{"compound": "tetragonal TaNi6Sn", "space_group": "P4/mmm, no. 123", "system": "in the TaPt6Sn lattice", "method": "BEEF-vdW", "electronic density of states near the Fermi level (within about 0.2 eV) [states/eV per atom]": 0.797}
{"compound": "Ta2TiCo9", "space_group": "P-3m1", "system": "-1.5% biaxial strain in the (0001) plane", "method": "PET-MAD-S 1.6 (machine-learned potential)", "elastic strain energy [meV per atom]": 8.959, "avg. in-plane stress (+ = tension) [GPa]": -8.600}
{"compound": "In2Ga2NAs3", "space_group": "Cm", "method": "GFN1-xTB (tight binding)", "mean atomic volume [Å3/atom]": 21.7}
{"compound": "trigonal La2YO3", "space_group": "P-3m1, no. 164", "system": "+2.4% biaxial strain parallel to (0001), zero out-of-plane strain", "method": "GAM", "electronic density of states near the Fermi level (within about 0.2 eV) [states/eV per atom]": 0.608, "elastic strain energy [meV per atom]": 11.23, "avg. in-plane stress (+ = tension) [GPa]": 5.367}
{"compound": "orthorhombic NbMo2Al", "space_group": "Ama2, no. 40", "method": "HSE06", "remark": "doubtful: it includes the strain energy of another functional's geometry", "formation enthalpy [eV per atom]": -0.27}
{"compound": "monoclinic Sc2WC2", "space_group": "C2/c, no. 15", "method": "r2SCAN", "electronic density of states near the Fermi level (within about 0.2 eV) [states/eV per atom]": 0.426}
{"compound": "orthorhombic mercuric oxide", "system": "(001)-plane biaxial strain: -2%", "method": "HSE06+D3", "largest Hg–ligand distance in the first coordination shell [Å]": 2.033, "strain along the (001) plane normal [%]": 1.971}
{"compound": "Tl2BaCd2O4", "space_group": "C2/m", "method": "MACE-MPA-0+D3(BJ) (machine-learned potential)", "formation enthalpy [eV per atom]": -1.29}
{"compound": "rhombohedral Na2LiRhCl6", "space_group": "R3, no. 146", "method": "r2SCAN+rVV10+SOC", "remark": "doubtful", "effective mass of electrons [m_e]": 3.95}
{"compound": "monoclinic BaCaIn2AsP", "space_group": "C2/m, no. 12", "system": "in the BaCaAg2AsP lattice", "method": "r2SCAN+SOC", "calculated band-gap energy [eV]": 0.00}
{"compound": "cubic ordered ScSe0.75S0.25", "space_group": "Pm-3m, no. 221", "method": "PBEsol+SOC", "remark": "doubtful: it includes the strain energy of another functional's geometry", "formation enthalpy [eV per atom]": -1.72}
{"compound": "tetragonal Ta2CrIr", "space_group": "P4/mmm, no. 123", "system": "(001)-plane biaxial strain: -3.6%", "method": "HSE06", "electronic density of states near the Fermi level (within about 0.2 eV) [states/eV per atom]": 0.346, "mean Fermi velocity ⟨v_F⟩ [10⁵ m/s]": 4.855}
{"compound": "tetragonal ordered Hf1.5Zr0.5Pd", "space_group": "P4mm, no. 99", "method": "r2SCAN", "electronic density of states near the Fermi level (within about 0.2 eV) [states/eV per atom]": 0.634, "orientationally averaged unscreened plasma frequency [eV]": 4.431, "ω_p (basal plane) [eV]": 4.676, "Drude ħω_p (c-axis component) [eV]": 3.896, "(ρλ)_avg over directions [10⁻¹⁶ Ω m²]": 13.02, "bulk resistivity × MFP, basal plane [10⁻¹⁶ Ω m²]": 12.06}
{"compound": "rhombohedral In3Tl3AlAs7", "space_group": "R3m, no. 160", "method": "MACE-MPA-0 (machine-learned potential)", "compression modulus [GPa]": 49}
{"compound": "monoclinic ordered In0.5Ga0.5As", "space_group": "Cm, no. 8", "method": "SG4", "mean atomic volume [Å3/atom]": 25.3}
{"compound": "In2ZrF6", "space_group": "P-3m1", "method": "r2SCAN+rVV10", "mean atomic volume [Å3/atom]": 17.5}